r2SCAN+rVV10//rev-vdW-DF2 gives CH2CH(ads) → CH2C(ads) + H(ads) on the Rh(211) surface (remark: the same calculation in rev-vdW-DF2 missed its lab check; the slab's lower magnetic state isn't used) an activation barrier from the adsorbed reactant of 0.19 eV. r2SCAN+rVV10//rev-vdW-DF2 predicts that the I-elimination step SiI3N(C(CH3)(NCH3))(CH3)(ad) → SiI2N(C(CH3)(NCH3))(CH3)(ad) + I(ad) on the Ru/Si termination of CsCl-structure RuSi(110) (remark: the same calculation in rev-vdW-DF2 missed its lab check; a lower, chelated state may have been missed) has an activation barrier from the adsorbed reactant of 0.24 eV.